DFT results

Within HSE06, the B_C–As_Si pair in 4H-carborundum (4H polytype, charge +1, spin 1/2, on the quasi-cubic site of C and the quasi-cubic site of Si, about C1 symmetry, nucleus: Si with 3 C at 1.87 to 1.91 Å and 1 B at 1.98 Å, 1.98 Å from the atom with the most spin) (remark: probably depends on the cell's size) is found to have a spin-up minus spin-down electron count in the atom's Voronoi cell of 0.054 electrons, a spin-up minus spin-down p occupation in the atom's PAW sphere of 0.031 electrons and a d-projected spin magnetization within the atom's PAW sphere of 0.012 electrons.

Zr on Hf's site next to interstitial O in monoclinic HfO2 (P21/c) (charge -1, spin 1/2, about C1 symmetry, nucleus: Hf with 7 O at 2.05 to 2.24 Å, 3.18 Å from the atom with the most spin) was studied in HSE06 (remark: this charge is never the stable one), where its spin-up minus spin-down electron count in the atom's Voronoi cell equals -0.006 electrons and its d-projected spin magnetization within the atom's PAW sphere equals -0.006 electrons.